Crystal, Symmetry, Theory, Average bond length from Sn to its 12 closest atoms [angstrom]
orthorhombic Hf4Sn2Tl, No. 65, GGA-PBEsol, 3.054